Simulation summary

At the r²SCAN level, CaHgSn2P2 in P-3m1 shows a mass density of 5.80 g cm⁻³, an energy relative to competing phases of 34 meV per atom, a cohesive energy of 3.10 eV atom⁻¹ and a total DOS at the Fermi energy of 0.24 per eV per atom.

According to r²SCAN+rVV10, Zr5TiMo12O47Se in P1 has a mass density of 4.02 g cm⁻³, an energy relative to competing phases of 57 meV per atom and a cohesive energy of 6.15 eV atom⁻¹.

At the r²SCAN level, L12 Pd3Sn shows a mass density of 11.35 g cm⁻³, an energy relative to competing phases of -41 meV per atom, a cohesive energy of 4.39 eV atom⁻¹ and a total DOS at the Fermi energy of 0.21 per eV per atom.

At the r²SCAN+rVV10 level, Ru3Al2Si3 in P-4n2 shows a mass density of 6.69 g cm⁻³, an energy relative to competing phases of 65 meV per atom and a cohesive energy of 5.89 eV atom⁻¹.

According to r²SCAN, Y7H2O7F5 in R3 has a mass density of 5.05 g cm⁻³, an energy relative to competing phases of 8 meV per atom and a cohesive energy of 6.45 eV atom⁻¹.

At the r²SCAN level, Ta6Ir2Pt5Sn7 in P1 shows a mass density of 12.97 g cm⁻³, an energy relative to competing phases of 13 meV per atom and a cohesive energy of 6.19 eV atom⁻¹.

According to HSEsol, ordered Zn2Ge0.75Si0.25O4 in P-4m2 has a mass density of 6.13 g cm⁻³ and an energy relative to competing phases of 71 meV per atom.

At the r²SCAN+rVV10 level, Sc7C5 in C2/m shows a mass density of 3.68 g cm⁻³, an energy relative to competing phases of 86 meV per atom, a cohesive energy of 6.24 eV atom⁻¹ and a total DOS at the Fermi energy of 0.42 per eV per atom.

According to r²SCAN+rVV10, LiSiAsSe in Pca21 has a mass density of 3.57 g cm⁻³, an energy relative to competing phases of 32 meV per atom and a cohesive energy of 3.72 eV atom⁻¹.

At the r²SCAN level, Na2SbAsO6 in Imma shows a mass density of 4.62 g cm⁻³, an energy relative to competing phases of 83 meV per atom and a cohesive energy of 4.10 eV atom⁻¹.

At the HSE level, LiCa5V3O9 in Cm shows a mass density of 3.95 g cm⁻³ and an energy relative to competing phases of 66 meV per atom.

At the r²SCAN level, Nb2Se in C2/m shows a mass density of 7.21 g cm⁻³, an energy relative to competing phases of 6 meV per atom, a cohesive energy of 5.75 eV atom⁻¹ and a total DOS at the Fermi energy of 0.48 per eV per atom.

According to r²SCAN+rVV10, BiSnNb2S4 in P-3m1 (spin polarisation off) has a mass density of 6.34 g cm⁻³, a cohesive energy of 4.93 eV atom⁻¹ and a total DOS at the Fermi energy of 0.371 per eV per atom.

In experiments on Nb2O5 (phase not stated), the density is 4.46 g/cm³. At the rev-vdW-DF2 level, niobia (Nb2O5) in Pbam shows a mass density of 5.08 g cm⁻³ and an energy relative to competing phases of 39 meV per atom.

At the r²SCAN level, TaNi2Ru in Ama2 shows a mass density of 12.86 g cm⁻³, an energy relative to competing phases of 22 meV per atom, a cohesive energy of 6.17 eV atom⁻¹ and a total DOS at the Fermi energy of 0.76 per eV per atom.

At the r²SCAN level, PdGeS in Pca21 shows a mass density of 6.77 g cm⁻³, an energy relative to competing phases of -34 meV per atom and a cohesive energy of 4.13 eV atom⁻¹.